{"compound": "Mo2O5", "space_group": "C2/c", "method": "r2SCAN+U", "average AM spin splitting [eV]": 0.280}